Computed values

r2SCAN gives the Σ7 (321)[-111] symmetric tilt grain boundary in bcc Mo (pulled along its normal at 0 K with the lateral lattice held, 30-site bicrystal 2.7 Å across at its narrowest with boundaries 13 Å apart) (remark: not checked against measurements) a change in the ideal tensile strength from the perfect crystal's (that being pulled the same way in its smallest cell) of -44.9 %.

PBEsol gives the Σ3 (111)[1-10] symmetric tilt grain boundary in CsCl-type NiAl (pulled along its normal at 0 K with the lateral lattice held, 32-site bicrystal 4.0 Å across at its narrowest with boundaries 14 Å apart) (remark: not checked against measurements) a change in the ideal tensile strength from the perfect crystal's (that being pulled the same way in its smallest cell) of -11.6 %.

PBEsol predicts that the (10-12)[1-210] symmetric tilt grain boundary in hcp Ru (pulled along its normal at 0 K with the lateral lattice held, 32-site bicrystal 2.7 Å across at its narrowest with boundaries 13 Å apart) (remark: not checked against measurements; too small to tell from the scatter between runs) has a change in the ideal tensile strength from the perfect crystal's (that being pulled the same way in its smallest cell) of -5.1 %.

r2SCAN gives the (101)[010] symmetric tilt grain boundary in C11b WSi2 (pulled along its normal at 0 K with the lateral lattice held, 24-site bicrystal 3.2 Å across at its narrowest with boundaries 12 Å apart) (remark: not checked against measurements; too small to tell from the scatter between runs) a change in the ideal tensile strength from the perfect crystal's (that being pulled the same way in its smallest cell) of -9.7 %.

RPBE predicts that the Σ5 (310)[001] symmetric tilt grain boundary in fcc Cu (pulled along its normal at 0 K with the lateral lattice held, 40-site bicrystal 3.6 Å across at its narrowest with boundaries 12 Å apart) (remark: not checked against measurements) has a change in the ideal tensile strength from the perfect crystal's (that being pulled the same way in its smallest cell) of -29.9 %.